First-principles data

| Compound | System | Functional | Remark | Isotropic hyperfine parameter a for ¹¹B [MHz] | Dipolar hyperfine coupling T of ¹¹B (A∥ = a_iso + 2T) [MHz] |
|---|---|---|---|---|---|
| c-BN | vacancy-oxygen pair (V_N–O_N), charge +1, spin 1/2, about Cs symmetry, nucleus: B with 3 N at 1.51 to 1.52 Å, 2.49 Å from the atom with the most spin, mean of 2 alike | r2SCAN on HSE06 geometries | this charge is never the stable one; in a test radical the isotropic part was over 25% off the all-electron value | 45.1 | 7.91 |